DFT results

crystal, symmetry, theory, result
V7Pt, Im-3m, MACE-MPA-0 (machine-learned potential), GH 61.37 GPa; VRH Young's modulus 167.8 GPa; elastic stiffness coefficient c11 294.8 GPa; elastic stiffness coefficient c12 167.1 GPa; elastic stiffness coefficient c44 59.80 GPa; Poisson's ratio (Voigt–Reuss–Hill average) 0.367
Ga2ReMnSi2, Imma, PET-OMat-S (machine-learned potential), GH 116.8 GPa; VRH Young's modulus 284.6 GPa; maximum phonon frequency at Γ (simulation cell) 430.8 cm⁻¹; enthalpy of mixing ΔH_mix from the P4/nmm end members ReGaSi and MnGaSi 25.85 meV per atom; Poisson's ratio (Voigt–Reuss–Hill average) 0.218; polycrystalline P-wave velocity 5.978 km s⁻¹
TaFeIrZn, F-43m, MACE-MPA-0 (machine-learned potential), GH 70.00 GPa; VRH Young's modulus 190.1 GPa; elastic stiffness coefficient c11 265.3 GPa; elastic stiffness coefficient c12 201.6 GPa; elastic stiffness coefficient c44 117.7 GPa; Poisson's ratio (Voigt–Reuss–Hill average) 0.358
Zr2VRe, R-3m, SevenNet-l3i5 (machine-learned potential), GH 9.50 GPa; VRH Young's modulus 27.89 GPa; maximum phonon frequency at Γ (simulation cell) 184.5 cm⁻¹; Poisson's ratio (Voigt–Reuss–Hill average) 0.468; polycrystalline P-wave velocity 4.106 km s⁻¹; shear sound speed (polycrystalline) 1.007 km s⁻¹